r2SCAN run on cubic GaMn3 (space group Fm-3m), +3% biaxial strain in the (111) plane, other dimensions held finished: theoretical band gap = 0.0 eV; vs lab value: unstrained GaMn3 (tetragonal DO22, I4/mmm): band gap = 0 eV (a metal, no gap)
RPA@r2SCAN run on AlHfTi2N4 (space group P2/m) finished: formation energy = -1.6 eV/atom